Calculated properties

- the aqueous cleavage of the Ge-Si bond of GeF3-SiH3 (a cluster model of SiGe) by water, 3 further explicit waters, in pure water, associative path: r2SCAN-D4/SMD//B3LYP-D4 (remark: this method missed its lab check; ωB97M-V's barriers for Ge and SiGe are far above those from measured etch rates) per-bond log10 TST rate (rate in s⁻¹) in water alone at T = 25 °C -14.6
- aqueous cleavage of the Si-C bond of Si(OH)2-CH2 in the ring Si(OH)2CH2(SiH2CH2) (a cluster model of SiC or SiCO) by HF2⁻, 3 added explicit waters, c(etchant) = 1 mol/L, along the associative path: ωB97M-V/C-PCM//B3LYP-D4 (remark: this method missed its lab check; the change with temperature is unreliable) log10 of the pseudo-first-order Eyring rate constant per bond in s⁻¹ at 80 °C and 1 mol/L etchant -0.1
- the aqueous cleavage of the B-O bond of BF2-OSi(OH)3 (a cluster model of borosilicate glass) by H3PO4, 3 further explicit waters, etchant at 1 mol/L, associative path: ωB97M-V/SMD//B3LYP-D4 (remark: this method missed its lab check; rough, as its top isn't a saddle) log10 of the pseudo-first-order Eyring rate constant per bond in s⁻¹ at 25 °C and 1 mol/L etchant -0.8, log k2 (Eyring, per bond, k2 in M⁻¹ s⁻¹, 25 °C, infinite dilution) 5.0
- oxidative attack of H2O2 on the Ga–As bond of the Ga(OH)2(H2O)–AsH2 cluster model of GaAs in water, 3 extra explicit H2O, [etchant] = 1 M, multistep oxidation pathway: ωB97M-V/C-PCM//B3LYP-D4 (remark: this method missed its lab check; B3LYP-D4 and ωB97M-V disagree, so the saddle may be misplaced; probably too high, as this functional overestimates saddles with a long O-O bond; the metal has fewer neighbors than in many solids, so may react far more easily than its film; the metal may hold too few waters; ωB97M-V's barriers on metals are below measured ones) log10 of the pseudo-first-order Eyring rate constant per bond in s⁻¹ at 25 °C and 1 mol/L etchant -10.3
- hydrolysis of Si(OH)3–OSi(OH)F2 (a cluster mimicking SiO2) at the Si–O bond promoted by H3PO4(aq), 3 added explicit waters, c(etchant) = 1 mol/L, along the associative path: r2SCAN-D4/SMD//B3LYP-D4 (remark: this method missed its lab check) log10 of the pseudo-first-order Eyring rate constant per bond in s⁻¹ at 25 °C and 1 mol/L etchant 1.0
- aqueous H2O2/F⁻ oxidation of the Si-C bond of the cluster Si(OH)2F-CH2SiH3, modelling SiC or SiCO, +3 explicit H2O, [preassociated etchant] = 1 M, stepwise oxidation: r2SCAN-D4/SMD//B3LYP-D4 (remark: this method missed its lab check; the change with temperature is unreliable) decadic logarithm of the Eyring–Polanyi rate per bond in s⁻¹ at 80 °C with the pre-formed etchant complex at 1 mol dm⁻³ -0.8
- H3PO4-assisted hydrolysis of the Si–N bond in the silicon oxynitride cluster model Si(OSiH3)(NH2)2-NHSiH3 in aqueous solution, 3 added explicit waters, c(etchant) = 1 mol/L, along the associative path: ωB97M-V/C-PCM//B3LYP-D4 (remark: this method missed its lab check; the change with temperature is unreliable; probably overstates the barrier, as another protonated group would leave first; another of the molecules may react from a side branch more easily; ωB97M-V's Si-N barriers are far below those from measured etch rates) log10 of the pseudo-first-order Eyring rate constant per bond in s⁻¹ at 80 °C and 1 mol/L etchant 2.7, log10 of the pseudo-first-order Eyring rate constant per bond in s⁻¹ at 160 °C and 1 mol/L etchant 4.4
- the aqueous cleavage of the B-O bond of B(OH)2-OSi(OH)3 (a cluster model of borosilicate glass) by acid hydrolysis with H3O⁺, 6 further explicit waters, etchant at 1 mol/L, associative path: ωB97M-V/C-PCM//B3LYP-D4 (remark: this method missed its lab check; the change with temperature is unreliable; probably too high, as the hydronium must stay beside the bond) log10 of the pseudo-first-order Eyring rate constant per bond in s⁻¹ at 80 °C and 1 mol/L etchant 2.1, log10 of the pseudo-first-order Eyring rate constant per bond in s⁻¹ at 160 °C and 1 mol/L etchant 2.1
- hydrolysis of the Si-Si bond in SiH2(SiH3)-SiH3 (a cluster model of silicon) in aqueous solution, no extra explicit H2O, [etchant] = 1 M, direct route, no adduct: LC-ωPBE-D3(BJ)/SMD//B3LYP-D4 (remark: this method missed its lab check; the change with temperature is unreliable) per-bond log10 TST rate (rate in s⁻¹) in water alone at T = 80 °C -16.4, per-bond log10 TST rate (rate in s⁻¹) in water alone at T = 160 °C -11.8
- cleavage of the Si-C bond of SiF3-C6H5 by water in aqueous solution, with SiF3-C6H5 as a cluster model of a low-k film as made or after a plasma, pure water, 3 explicit water molecules added, via the associative pathway: r2SCAN-D4/SMD//B3LYP-D4 (remark: this method missed its lab check; the change with temperature is unreliable) per-bond log10 TST rate (rate in s⁻¹) in water alone at T = 80 °C -3.1, per-bond log10 TST rate (rate in s⁻¹) in water alone at T = 160 °C -1.7
- aqueous cleavage of the Ge-O bond of Ge(GeH3)2(OH)-OGeH3 (a cluster model of germanium's native oxide) by HF with H3O⁺, adduct-free direct pathway, 1 M etchant as a preformed complex, 3 added explicit waters: r2SCAN-D4/SMD//B3LYP-D4 (remark: this method missed its lab check; the change with temperature is unreliable; a lower path may exist) decadic logarithm of the Eyring–Polanyi rate per bond in s⁻¹ at 80 °C with the pre-formed etchant complex at 1 mol dm⁻³ 8.0
- aqueous H3PO4 cleavage of the B-N bond of the B(NH2)2-NHB(NH2)2 cluster, a model of boron nitride, 3 added explicit waters, c(etchant) = 1 mol/L, along the associative path: PBE0-D3(BJ)/SMD//B3LYP-D4 (remark: this method missed its lab check; the change with temperature is unreliable; probably overstates the barrier, as another protonated group would leave first) log10 of the pseudo-first-order Eyring rate constant per bond in s⁻¹ at 80 °C and 1 mol/L etchant 5.3, log10 of the pseudo-first-order Eyring rate constant per bond in s⁻¹ at 160 °C and 1 mol/L etchant 6.8